- triclinic Al5Ir4 in #2: HSE06 mean density of states in a window of roughly ±0.2 eV centred on EF 0.146 states/eV per atom
- Ti4CuNi in P4/mmm: mBEEF mean density of states in a window of roughly ±0.2 eV centred on EF 0.643 states/eV per atom
- cubic ZnCu4Hf in #216, -1.5% [110] uniaxial strain, lateral dimensions fixed: r²SCAN mean density of states in a window of roughly ±0.2 eV centred on EF 0.168 states/eV per atom, strain-induced change in total energy 2.649 meV/atom, uniaxial normal stress (compression negative) -4.091 GPa
- Cd4SnSe5 in I4/mmm: BEEF-vdW mean density of states in a window of roughly ±0.2 eV centred on EF 0.157 states/eV per atom
- tetragonal Co5VNb4 in #123: PBEsol mean density of states in a window of roughly ±0.2 eV centred on EF 1.117 states/eV per atom
- trigonal Sn4Ag3Co in #164: MVS mean density of states in a window of roughly ±0.2 eV centred on EF 0.389 states/eV per atom
- cubic Y3SiN in #221: WC mean density of states in a window of roughly ±0.2 eV centred on EF 0.545 states/eV per atom
- tetragonal Zr3C2 in #127, using the Zr3B2 cell parameters: v2-sregTM mean density of states in a window of roughly ±0.2 eV centred on EF 0.726 states/eV per atom
- Fe3CoPdNi in P3m1: HISS mean density of states in a window of roughly ±0.2 eV centred on EF 0.346 states/eV per atom, spin polarisation near the Fermi level -44.45 %, maximum site-projected spin moment 3.336 Bohr magnetons
- orthorhombic Ru3ZrN4 in #65: r²SCAN mean density of states in a window of roughly ±0.2 eV centred on EF 0.868 states/eV per atom
- tetragonal Al4Ni3Ru2W in #99, +1% uniaxial strain parallel to [110]: MS0 mean density of states in a window of roughly ±0.2 eV centred on EF 0.581 states/eV per atom
- cubic zirconium monosulfide in #216: r²SCAN mean density of states in a window of roughly ±0.2 eV centred on EF 1.058 states/eV per atom, mean carrier speed at the Fermi energy 3.607 10⁵ m/s, relative energy vs. the P4/nmm polymorph 516.8 meV/atom
- orthorhombic ordered Hf0.5Zr0.5N in #59: r²SCAN mean density of states in a window of roughly ±0.2 eV centred on EF 0.296 states/eV per atom
- tetragonal SnLa3N2 in #139: PBEsol mean density of states in a window of roughly ±0.2 eV centred on EF 0.586 states/eV per atom
- tetragonal Pb2Pt2La in #129: optB88-vdW mean density of states in a window of roughly ±0.2 eV centred on EF 0.614 states/eV per atom
- trigonal ordered Ba0.5Sr0.5RuO3 in #156: vdW-DF2 mean density of states in a window of roughly ±0.2 eV centred on EF 0.718 states/eV per atom